Crystal & Space group & System & Theory & Remark & Result \\
\hline
monoclinic HfO2 & P2_1/c & Ca-Ti pair (Ca(Hf)–Ti(Hf)), charge -1, spin 1/2, about C1 symmetry, nucleus: Hf with 7 O at 2.02 to 2.28 Å, 2.15 Å from the atom with the most spin & r2SCAN on HSE06 geometries & this charge is never the stable one & atomic spin population (Voronoi partitioning) -0.002 electrons \\
O vacancy–F complex in the interface region of SiO2 on Si(001), model no. 2 & - & distance from interface 1 into the Si: 0.8 Å & HSE06 & one site in one model; a metastable level; the passivant doesn't stay bonded at the defect; this method missed its lab check & thermodynamic charge-state transition energy (+1/0) from the top of the silicon valence band 0.79 eV; thermodynamic charge-state transition energy (0/-1) from the top of the silicon valence band 0.70 eV \\
zinc-blende ZnSe & - & vacancy-vacancy pair (Va(Zn)–Va(Zn)), minimum-energy configuration at every charge state & HSE06 & not checked against measurements & relaxation volume in charge state -2 with the Fermi level at the valence band maximum -12.6 Å³; relaxation volume in charge state -2 with the Fermi level at the conduction band minimum -35.7 Å³; lowest (most negative or least positive) strain derivative of the formation energy among defect orientations, (001) biaxial tension, charge state -2, Fermi level at the valence band maximum 11 meV/%; largest (most positive) strain derivative of the formation energy among defect orientations, (001) biaxial tension, charge state -2, Fermi level at the valence band maximum 102 meV/%; strain derivative of the defect formation energy for uniaxial stress along [110] (tensile strain positive), charge state -2, EF at the VBM, minimum over defect orientations 0 meV/%; maximum strain derivative of the defect formation energy over orientations, uniaxial tension along [110], charge state -2, Fermi level at the VBM 81 meV/% \\
amorphous 2:1:1 indium-gallium-zinc oxide & - & O atom (neighbours Ga at 1.89 Å (which has 4 O), In at 2.14 Å (5 O), In at 2.15 Å (5 O); 2.33 Å from the defect) at an O vacancy with one H 3.7 Å away (charge -1; as H on metal; the missing O was bonded to 1 In, 1 Ga and 1 Zn; the metals nearest to the vacant site are In at 2.2 Å, In at 2.6 Å, Ga at 3.3 Å, Zn at 3.6 Å and Ga at 3.8 Å) & r²SCAN & such values missed their lab check; a learned potential made the glass; it may ionize in a larger cell; metals trap two of the electrons, and in HSE06 such forms are almost never as stable as charge +1; includes a lasting rearrangement of the glass & ¹⁷O quadrupole coupling constant (C_Q) 5.97 MHz; EFG tensor asymmetry 0.45 \\
amorphous ternary oxide containing indium and gallium in a mole ratio of 1 to 1 & - & In atom (bonded to 5 O; 3.85 Å from the defect) at interstitial H (charge -1; as H on metal; nearest metals In at 1.8 Å, In at 2.2 Å, In at 2.5 Å, Ga at 3.0 Å and Ga at 3.2 Å) & r²SCAN & such values missed their lab check, which had only other elements; a learned potential made the glass; usually not the lowest form at this charge; the sign means little, as η is near 1 & ¹¹⁵In nuclear quadrupole coupling constant (C_Q) 96 MHz; EFG tensor asymmetry 0.96 \\
clean (10-10)-oriented GaN surface & - & N atom (in C4H13N2Si; bonded to 2 C and Si) of reacted SiH(NMe2)3 (split into C4H13N2Si (on Ga and N) and C2H6N (on Ga)), adsorption density 1.01 nm⁻² & PBEsol ΔSCF on r2SCAN+rVV10 geometries & its lab check passed, but had no case like this; other products may be lower & N 1s BE (vs. E_vac of the adsorbate-free surface, one-point calibration to experiment) 403.82 eV; ΔBE(N 1s) vs. the substrate peak 1.74 eV \\
an O vacancy with added S near the interface of amorphous HfO2 on amorphous InGaZnO4 & - & 5.7 Å into the amorphous HfO2 from interface 1 & HSE06 & one site in one model; the passivant doesn't stay bonded at the defect; its depth differs with its charge; this method missed its lab check & A_iso(33S) of the atom with the highest spin population, q = +5 38.3 MHz \\
2H-MoTe2 (space group P63/mmc) doped with 1.6×10²¹ cm⁻³ vanadium occupying 12.5% of the molybdenum sites & - & periodically doped bulk layered solid, neutral dopants, cell held at the pristine r2SCAN+rVV10 size and shape, no spin-orbit interaction & LAK on r2SCAN+rVV10 geometries & not checked against measurements; its carriers are neither clearly free nor bound; the valence band edge is ill-defined & average energy of the majority-spin V d states in the valence band relative to the VB edge -0.50 eV; bottom of the majority-spin V d level in the valence band (above the valence band edge) -1.04 eV; upper edge of the V d states within the valence band in the majority-spin channel, referred to the VBM -0.06 eV; majority-spin V d-level occupancy in the VB 100 %; share on V of the majority-spin V d level in the valence band 33 % \\
wurtzite AlN & P6_3mc & Li-O pair (Li(Al)–O(N)), charge +1, spin 1, about Cs symmetry, nucleus: Al with 4 N at 1.87 to 1.89 Å, 1.89 Å from the atom with the most spin, mean of 2 alike, the lower in isotropic coupling's size of 2 such & DD-PBE0 on HSE06 geometries & - & quadrupole coupling constant CQ(²⁷Al) 3.80 MHz; atomic spin population (Voronoi partitioning) -0.001 electrons \\
In_6 on clean TaC(100) & - & lowest-lying isomer found, unreacted with the support & r2SCAN+rVV10 & this method missed its lab check; a larger cell may hold a lower, longer shape & binding energy per atom relative to isolated adatoms (positive = bound) 0.34 eV; dissociation energy for loss of one atom as an isolated adatom 0.35 eV; average binding energy per atom of the supported cluster, free-atom reference (positive = bound) 2.81 eV; energy required to break up into separate 4- and 2-atom clusters on the surface 0.03 eV; energy required to break up into separate 3- and 3-atom clusters on the surface 0.29 eV \\
reaction Al(CH3)3* → Al(CH3)2* + CH3* on Al/Rh-terminated RhAl(110) precovered with 3.0 PF3 per nm² & - & simulation cell of 1.01 nm² in the surface plane & rev-vdW-DF2 & - & length of the breaking Al-C bond in the transition state 3.31 Å; abs(ν_imag) at the TS, rigid slab 82 cm⁻¹; transition-state net Bader charge of the adsorbate 0.35 e; E_ZPE(TS) − E_ZPE(IS) -0.04 eV \\
PF3-precovered Ru(0001) (2.9 PF3 per nm²) with adsorbed HCHO & - & simulation cell of 1.02 nm² in the surface plane & r2SCAN+rVV10//rev-vdW-DF2 & the same calculation in rev-vdW-DF2 missed its lab check on clean surfaces & energy of adsorption (negative = exothermic) -1.64 eV; adsorption energy penalty vs. the clean surface (positive = weaker binding) -0.04 eV \\